Task: estimate the HSE06 hybrid DFT result for MgNiZrTi3O10 (P-1).
Answer: ΔEf -2.98 eV per atom